| Formula | Symmetry | Theory | E_f [eV per atom] |
|---|---|---|---|
| SrBi2O6 | P-31m | HSE06+D3 | -1.4 |